DFT-HSE06 run on calcium nickel oxide CaNi4O8 in R-3m finished: E_f = -1.27 eV/atom
DFT-r2SCAN run on ytterbium tungsten fluoride YbWF6 in Fm-3m (remark: doubtful: the average over energy may be far from the value at the Fermi level itself, and can even change the other way) finished: N(E) within ~0.2 eV of E_F = 1.868 states/eV per atom
SCAN run on Ge in P42/mnm (remark: doubtful: it includes the strain energy of another functional's geometry) finished: total energy with respect to the diamond structure = 113.2 meV atom⁻¹
GFN1-xTB (tight binding) run on TiS3 in Cmcm, +1.5% biaxial strain in the (010) plane (remark: doubtful: it relaxed to a cell whose proportions differ from the given one's by over 8%) finished: lowest q = 0 optical phonon frequency ν_opt (minus sign if imaginary) = 99.90 cm-1